r2SCAN+rVV10 on rescaled r2SCAN geometries predicts that B trapped at a vacancy of C in TiC (Fm-3m) (B next to 6 Ti) (remark: not checked against measurements) has a binding energy of interstitial B to the vacancy (positive if they attract, without zero-point energy) of 1.57 eV and a binding energy of interstitial B to the vacancy (positive if they attract, with zero-point energy from r2SCAN) of 1.59 eV.